crystal & space group & case & method & result \\
\hline
Ta$_2$WMn & Fm$\bar{3}$m, no. 225 & (110) face, 11.1 Å thin film & DFT-PBEsol & mean nearest-neighbour distance 2.659 Å; separation of the film's two opposite outermost atomic planes 8.795 Å; minimum distance between any two atoms 2.630 Å \\
PbSe$_2$ & I4/mcm, no. 140 & substitutional S on the Se site, 1 out of 16 & DFT (LDA) & substitutional energy -0.16 eV \\
Fe$_6$Co$_5$Pd & P$\bar{3}$m1, no. 164 & substitutional Mn on the Co site (site 3 of 3), 1 out of 15 & DFT-PBEsol & substitutional energy 0.43 eV \\
Ta$_2$MoPd & P4/mmm, no. 123 & substitutional W on the Mo site, 1 out of 8 & r2SCAN+rVV10 & density of electronic states g(E) within roughly 0.4 eV on either side of the Fermi level 0.770 states/eV per atom \\